Simulation summary

alpha-calcium fluoride, erbium at the calcium position (ErCa) by DD-RSH-CAM => nearest-neighbour distance d$_{NN}$ of Er (neighbour: F), charge +1 2.27 Å, Er off-site displacement, q = +1 0.00 Å, nearest-neighbour distance d$_{NN}$ of Er (neighbour: F), charge 0 2.28 Å, Er off-site displacement, q = 0 0.17 Å, nearest-neighbour distance d$_{NN}$ of Er (neighbour: F), charge -1 2.27 Å, Er off-site displacement, q = -1 0.28 Å